Computed values

Task: estimate the rigid-ion Morse (force field) result for cubic BaSnO3 (uniaxial strain ∥ [110]: +1.5%, transverse dimensions constant).
Answer: min. optical phonon freq. at Γ (imag. as negative) 133.4 cm⁻¹

Q: What does SevenNet-l3i5 (machine-learned potential) give for TaNbP2 (Imm2)?
A: The min. optical phonon freq. at Γ (imag. as negative) is 128.8 cm⁻¹.

Task: estimate the EAM (force field) result for PdAg3 (I4/mmm) (uniaxial strain ε = -1.5% along [001]).
Answer: min. optical phonon freq. at Γ (imag. as negative) 122.0 cm⁻¹

Task: estimate the PBE+U+D4 result for Tl2AuCuO2 (C2/m) (remark: doubtful: it relaxed to a cell whose proportions differ from the given one's by over 8%).
Answer: min. optical phonon freq. at Γ (imag. as negative) 40.62 cm⁻¹

Task: estimate the PET-OMat-S (machine-learned potential) result for Cs2PbSnI6 (P4/m).
Answer: min. optical phonon freq. at Γ (imag. as negative) -48.18 cm⁻¹

Q: What does MACE-MPA-0 (machine-learned potential) give for GaScAl2O6 (I-42m)?
A: The min. optical phonon freq. at Γ (imag. as negative) is -317.8 cm⁻¹.

Q: What does PBEsol give for antiperovskite Sc3InN (Pm-3m) (-4.5% biaxial strain in the (001) plane, other dimensions held)?
A: The min. optical phonon freq. at Γ (imag. as negative) is 170.8 cm⁻¹.

Q: What does PET-OMat-S (machine-learned potential) give for NaCuB2Te4 (I422)?
A: The min. optical phonon freq. at Γ (imag. as negative) is -87.86 cm⁻¹.

Task: estimate the SevenNet-0 (machine-learned potential) result for SnGe8Si (Cm).
Answer: min. optical phonon freq. at Γ (imag. as negative) 43.71 cm⁻¹

Q: What does PET-OMAD-S (machine-learned potential) give for TaVN2 (Imm2)?
A: The min. optical phonon freq. at Γ (imag. as negative) is 163.9 cm⁻¹.

Task: estimate the PET-OMat-S (machine-learned potential) result for a sheet of CuTe (+1.5% biaxial strain in its plane).
Answer: min. optical phonon freq. at Γ (imag. as negative) 67.25 cm⁻¹

Task: estimate the PBEsol result for Mg4TiSnO8 (F-43m).
Answer: min. optical phonon freq. at Γ (imag. as negative) 161.3 cm⁻¹, ⟨ε∞⟩ 3.756, n_avg (long-wavelength limit, mean over directions) 1.938 and extraordinary minus ordinary refractive index 0.000